First-principles data

When AlNi₂Cu₅ in C2/m, monoclinic (under 10 GPa) is calculated with DFT-r2SCAN, the lattice constant a is 7.971 Å, the lattice constant b is 3.481 Å, the lattice constant c is 6.951 Å, the density is 8.846 g/cm³, the mean distance to the nearest neighbour is 2.447 Å and the shortest distance from Al to its first shell of neighbours is 2.442 Å.